Computed values

RPBE on r2SCAN geometries gives interstitial Ta in amorphous Ru70Ta30 (geometry-optimized from the largest cavities, site average) (remark: the same calculation in r2SCAN missed its lab check; a learned potential made the glass; other atoms move most in some hops; single hops understate the barrier to diffusion) a smallest single-jump activation barrier of 1.76 eV.